DFT results

[HISS] β-Si3N4 (P63/m), vacancy of Si, net spin 2 μB at charge 0 and 1 μB at charge -1 (remark: such values missed their lab check): 0 K emission peak width (FWHM) for capture of a CBM electron by the 0 charge state = 0.69 eV